Within scalar-relativistic r2SCAN, the Cd–W pair (neutral atoms, isolated) (lowest electronic state found) is found to have a highest occupied orbital energy (0.9 Å apart) of -4.01 eV, a highest occupied orbital energy (1 Å apart) of -4.03 eV, a highest occupied orbital energy (1.1 Å apart) of -5.03 eV, a highest occupied orbital energy (1.2 Å apart) of -5.07 eV, a highest occupied orbital energy (1.3 Å apart) of -4.91 eV and a highest occupied orbital energy (1.4 Å apart) of -4.24 eV. Within scalar-relativistic r2SCAN, the H–Ag pair (neutral atoms, isolated) (lowest electronic state found) is found to have a highest occupied orbital energy (0.05 Å apart) of -5.69 eV, a highest occupied orbital energy (0.07 Å apart) of -5.67 eV, a highest occupied orbital energy (0.1 Å apart) of -5.67 eV, a highest occupied orbital energy (0.125 Å apart) of -5.69 eV, a highest occupied orbital energy (0.15 Å apart) of -5.71 eV and a highest occupied orbital energy (0.2 Å apart) of -5.72 eV. the K–Rh pair (neutral atoms, isolated) (lowest electronic state found) was studied in scalar-relativistic r2SCAN, where its highest occupied orbital energy (1.2 Å apart) equals -5.90 eV, its highest occupied orbital energy (1.3 Å apart) equals -5.61 eV, its highest occupied orbital energy (1.4 Å apart) equals -5.28 eV, its highest occupied orbital energy (1.5 Å apart) equals -4.55 eV, its highest occupied orbital energy (1.6 Å apart) equals -3.99 eV and its highest occupied orbital energy (1.8 Å apart) equals -3.18 eV. the Mn–Br pair (neutral atoms, isolated) (lowest electronic state found) was studied in scalar-relativistic r2SCAN, where its highest occupied orbital energy (2 Å apart) equals -4.42 eV. an isolated pair of neutral C and N atoms (lowest electronic state found) was studied in scalar-relativistic r2SCAN, where its highest occupied orbital energy (0.05 Å apart) equals -4.26 eV, its highest occupied orbital energy (0.07 Å apart) equals -5.05 eV, its highest occupied orbital energy (0.1 Å apart) equals -4.85 eV, its highest occupied orbital energy (0.125 Å apart) equals -4.48 eV, its highest occupied orbital energy (0.15 Å apart) equals -3.91 eV and its highest occupied orbital energy (0.2 Å apart) equals -3.26 eV. Within scalar-relativistic r2SCAN, an isolated pair of neutral Na and Ca atoms (lowest electronic state found) is found to have a highest occupied orbital energy (0.4 Å apart) of -3.99 eV, a highest occupied orbital energy (0.45 Å apart) of -3.46 eV, a highest occupied orbital energy (0.5 Å apart) of -4.73 eV, a highest occupied orbital energy (0.6 Å apart) of -3.26 eV, a highest occupied orbital energy (0.7 Å apart) of -2.42 eV and a highest occupied orbital energy (0.8 Å apart) of -3.83 eV. Within scalar-relativistic r2SCAN, an isolated pair of neutral Kr and Ba atoms (lowest electronic state found) is found to have a highest occupied orbital energy (0.35 Å apart) of -3.39 eV, a highest occupied orbital energy (0.4 Å apart) of -3.11 eV, a highest occupied orbital energy (0.45 Å apart) of -3.86 eV, a highest occupied orbital energy (0.5 Å apart) of -3.85 eV, a highest occupied orbital energy (0.6 Å apart) of -3.32 eV and a highest occupied orbital energy (0.7 Å apart) of -3.02 eV. the Cu–Tc pair (neutral atoms, isolated) (lowest electronic state found) was studied in scalar-relativistic r2SCAN, where its highest occupied orbital energy (0.7 Å apart) equals -4.26 eV, its highest occupied orbital energy (0.8 Å apart) equals -4.49 eV, its highest occupied orbital energy (0.9 Å apart) equals -4.61 eV, its highest occupied orbital energy (1 Å apart) equals -4.62 eV, its highest occupied orbital energy (1.1 Å apart) equals -4.56 eV and its highest occupied orbital energy (1.2 Å apart) equals -4.16 eV. the Cu–Cd pair (neutral atoms, isolated) (lowest electronic state found) was studied in scalar-relativistic r2SCAN, where its highest occupied orbital energy (2.2 Å apart) equals -4.34 eV and its highest occupied orbital energy (2.4 Å apart) equals -4.43 eV. the Al–Ni pair (neutral atoms, isolated) (lowest electronic state found) was studied in scalar-relativistic r2SCAN, where its highest occupied orbital energy (1.1 Å apart) equals -3.73 eV, its highest occupied orbital energy (1.2 Å apart) equals -3.81 eV, its highest occupied orbital energy (1.3 Å apart) equals -3.93 eV, its highest occupied orbital energy (1.4 Å apart) equals -4.06 eV, its highest occupied orbital energy (1.5 Å apart) equals -4.17 eV and its highest occupied orbital energy (1.6 Å apart) equals -4.26 eV. the Ca–Mo pair (neutral atoms, isolated) (lowest electronic state found) was studied in scalar-relativistic r2SCAN, where its highest occupied orbital energy (1.2 Å apart) equals -3.98 eV, its highest occupied orbital energy (1.3 Å apart) equals -4.08 eV, its highest occupied orbital energy (1.4 Å apart) equals -3.77 eV, its highest occupied orbital energy (1.5 Å apart) equals -3.55 eV, its highest occupied orbital energy (1.6 Å apart) equals -3.43 eV and its highest occupied orbital energy (1.8 Å apart) equals -3.25 eV. an isolated pair of neutral Pd and Ir atoms (lowest electronic state found) was studied in scalar-relativistic r2SCAN, where its highest occupied orbital energy (0.9 Å apart) equals -5.13 eV, its highest occupied orbital energy (1 Å apart) equals -5.33 eV, its highest occupied orbital energy (1.1 Å apart) equals -5.24 eV, its highest occupied orbital energy (1.2 Å apart) equals -4.85 eV, its highest occupied orbital energy (1.3 Å apart) equals -4.20 eV and its highest occupied orbital energy (1.4 Å apart) equals -4.30 eV. an isolated pair of neutral Ru and Hg atoms (lowest electronic state found) was studied in scalar-relativistic r2SCAN, where its highest occupied orbital energy (1.5 Å apart) equals -4.18 eV, its highest occupied orbital energy (1.6 Å apart) equals -4.17 eV, its highest occupied orbital energy (1.8 Å apart) equals -4.02 eV, its highest occupied orbital energy (2 Å apart) equals -3.61 eV, its highest occupied orbital energy (2.2 Å apart) equals -4.23 eV and its highest occupied orbital energy (2.4 Å apart) equals -4.36 eV. a single gas-phase pair of neutral Fe atoms (lowest electronic state found) was studied in scalar-relativistic r2SCAN, where its highest occupied orbital energy (0.25 Å apart) equals -5.05 eV, its highest occupied orbital energy (0.3 Å apart) equals -4.78 eV, its highest occupied orbital energy (0.35 Å apart) equals -2.58 eV, its highest occupied orbital energy (0.4 Å apart) equals -5.13 eV, its highest occupied orbital energy (0.45 Å apart) equals -5.59 eV and its highest occupied orbital energy (0.5 Å apart) equals -5.24 eV. the Xe–Hf pair (neutral atoms, isolated) (lowest electronic state found) was studied in scalar-relativistic r2SCAN, where its highest occupied orbital energy (2.6 Å apart) equals -3.42 eV, its highest occupied orbital energy (2.8 Å apart) equals -3.47 eV, its highest occupied orbital energy (3 Å apart) equals -3.51 eV, its highest occupied orbital energy (3.25 Å apart) equals -3.55 eV and its highest occupied orbital energy (3.5 Å apart) equals -3.59 eV. Within scalar-relativistic r2SCAN, the Sn–Pt pair (neutral atoms, isolated) (lowest electronic state found) is found to have a highest occupied orbital energy (1.5 Å apart) of -4.42 eV, a highest occupied orbital energy (1.6 Å apart) of -4.81 eV, a highest occupied orbital energy (1.8 Å apart) of -5.24 eV, a highest occupied orbital energy (2 Å apart) of -5.37 eV and a highest occupied orbital energy (2.2 Å apart) of -5.29 eV.